Simulation summary

## monoclinic ZrO2 (P2_1/c), Ga_Zr–Ti_Zr center, charge 0, spin 1/2, about C1 symmetry, nucleus: Zr with 7 O at 2.05 to 2.23 Å, 2.15 Å from the atom with the most spin
DD-PBE0 on HSE06 geometries results
remark: hardly checked against measurements for such a metal; a lower, rearranged state exists; the isotropic part lacks core polarization
axial ⁹¹Zr hyperfine coupling b (A∥ = a + 2b): 0.23 MHz

## Hf1 O4 Zr1 (Pc), Si_Hf–Ta_Hf center, polar orthorhombic phase, Hf and Zr in alternate (001) planes, charge 0, spin 1/2, about C1 symmetry, nucleus: Zr with 7 O at 2.06 to 2.26 Å, 3.35 Å from the atom with the most spin
DD-PBE0 on HSE06 geometries results
remark: hardly checked against measurements for such a metal; this charge is never the stable one; the isotropic part lacks core polarization
axial ⁹¹Zr hyperfine coupling b (A∥ = a + 2b): -0.82 MHz

## o-HfO2 (Pca2_1), Zr_Hf–Zr_Hf center, charge -1, spin 1/2, about C1 symmetry, nucleus: Zr with 7 O at 2.08 to 2.40 Å, part of the defect, 3.23 Å from the atom with the most spin
DFT-HSE06 results
remark: hardly checked against measurements for such a metal; the electron may be partly the host's own; the orbital term is left out, and may be large; the isotropic part lacks core polarization
axial ⁹¹Zr hyperfine coupling b (A∥ = a + 2b): -8.91 MHz

## wurtzite AlN (P63mc), Hf on Al's site next to Zr on Al's site, charge 0, spin 1, about Cs symmetry, nucleus: Zr with 5 N at 2.09 to 2.79 Å, part of the defect and with the most spin
PBEsol on HSE06 geometries results
remark: hardly checked against measurements for such a metal; the ground state is unsure; the orbital term is left out, and may be large; the isotropic part lacks core polarization
axial ⁹¹Zr hyperfine coupling b (A∥ = a + 2b): -7.95 MHz

## alpha-quartz SiO2 (P3_221), Hf_Si–Zr_Si center, charge +1, spin 1/2, about C1 symmetry, nucleus: Zr with 6 O at 1.90 to 2.82 Å, part of the defect, 2.19 Å from the atom with the most spin
DFT-HSE06 results
remark: the isotropic part lacks core polarization
axial ⁹¹Zr hyperfine coupling b (A∥ = a + 2b): -0.26 MHz

## C (Fd-3m), Zr on C's site, charge +1, spin 1/2, about Cs symmetry, nucleus: Zr with 12 C at 1.90 to 2.65 Å, part of the defect, 1.9 Å from the atom with the most spin
DD-PBE0 on HSE06 geometries results
remark: the isotropic part lacks core polarization
axial ⁹¹Zr hyperfine coupling b (A∥ = a + 2b): -29.1 MHz

## ZrSiO4 (I41/amd), F on O's site next to a vacancy of O, charge -2, spin 1/2, about Cs symmetry, nucleus: Zr with 6 O at 2.11 to 2.33 Å and 1 F at 2.26 Å, 3.38 Å from the atom with the most spin
r2SCAN on HSE06 geometries results
remark: hardly checked against measurements for such a metal; the orbital term is left out, and may be large; the isotropic part lacks core polarization; in a test radical the isotropic part was over 25% off the all-electron value
axial ⁹¹Zr hyperfine coupling b (A∥ = a + 2b): 1.01 MHz

## hexagonal La2O3 (P-3m1), Zr on La's site next to interstitial O, charge +2, spin 1/2, about C1 symmetry, nucleus: Zr with 6 O at 2.05 to 2.33 Å, part of the defect, 2.33 Å from the atom with the most spin
DD-PBE0 on HSE06 geometries results
remark: the isotropic part lacks core polarization
axial ⁹¹Zr hyperfine coupling b (A∥ = a + 2b): 0.23 MHz